Calculated properties

Hf2ZrIr3 [Cmmm] by r2SCAN => wavelength (dip in reflectance) 460 nm, reflectance (dip in reflectance) 41 %
CsKSn2O3 [R-3m] by r2SCAN+rVV10 => calculated least direct gap 1.32 eV, calculated band gap with spin-orbit coupling 1.23 eV
guanidinium tribromocadmate [C2/c] by r2SCAN+rVV10 => electrons per atom (filled shells, Cd 4d) 10, band centre from the valence band top (filled shells, Cd 4d) -6.97 eV, electrons per atom (filled shells, C 2p) 1.8, band centre from the valence band top (filled shells, C 2p) -6.50 eV, electrons per atom (filled shells, N 2p) 4.2, band centre from the valence band top (filled shells, N 2p) -5.39 eV
Bi3InS6 [Cmc21] by r2SCAN+rVV10 => hole mass (along a) 1.1 m_e, hole mass (along c) 1.9 m_e, hole mass (along b) 4.2 m_e
Li2YAcTe4 [P2/m] by r2SCAN+rVV10 => mean Bader basin volume (Li) 4.5 Å³, mean Bader basin volume (Y) 16.8 Å³, mean Bader basin volume (Ac) 26.4 Å³, mean Bader basin volume (Te) 49.1 Å³
InSnO2 [R-3m] by r2SCAN => states at the Fermi level per eV per atom of its element (In 5s) 0.013, states at the Fermi level per eV per atom of its element (In 5p) 0.007, states at the Fermi level per eV per atom of its element (Sn 5s) 0.12, states at the Fermi level per eV per atom of its element (Sn 5p) 0.24, states at the Fermi level per eV per atom of its element (O 2p) 0.033
Mg5Pt2Bi2 [Cmce] by r2SCAN => colour CIELAB (L*) 86, colour CIELAB (a*) -3, colour CIELAB (b*) -2, colour CIELAB (C*) 4
Ti3Mn3GeSi2 [P-62m] by r2SCAN => electrons per atom (filled shells, Ge 4p) 3.4, band centre from the Fermi level (filled shells, Ge 4p) -3.69 eV, electrons per atom (filled shells, Si 3p) 3.3, band centre from the Fermi level (filled shells, Si 3p) -3.28 eV